Calculated properties

- amorphous InGaZnO4 (cooled at 3 K/ps), Ga atom (bonded to 4 O; 2.68 Å from the defect) at interstitial H (charge +1; as a hydroxyl; nearest metals Zn at 2.4 Å, Zn at 2.5 Å, In at 2.7 Å, Ga at 2.7 Å and Zn at 2.8 Å): DFT-r2SCAN (remark: not checked against measurements; a learned potential made the glass; includes a lasting rearrangement of the glass; without the cell's charged background, about 0.2 eV higher per unit of positive charge; with the core hole its sign may differ) initial-state Ga 1s binding-energy shift (relative to its element's mean in the defect-free film) 0.28 eV, initial-state Ga 1s binding-energy shift (relative to the same atom without the defect) -0.01 eV